{"compound": "interface between CoSi2 and CdZnTe2(001)", "method": "r²SCAN", "interfacial energy γ [J/m2]": 1.34}
{"compound": "interface between Sr and InAs(110)", "method": "r²SCAN", "interfacial energy γ [J/m2]": -2.77}
{"compound": "interface between ScSi and SiGe(110)", "method": "r²SCAN", "interfacial energy γ [J/m2]": 0.984}
{"compound": "interface between HfN and BeTe(110)", "method": "r²SCAN", "interfacial energy γ [J/m2]": 1.18}